DFT results

monoclinic Cr(PO4)F (#15), at 600 K
functional: r²SCAN+U
median free path (heat carriers): 5.8 nm
median speed (heat carriers): 3.3 km/s
median lifetime (heat carriers): 1.9 ps

Ca2AgRuO6 (R3), at 600 K
functional: r2SCAN
median free path (heat carriers): 9.9 nm
median speed (heat carriers): 2.7 km/s
median lifetime (heat carriers): 3.0 ps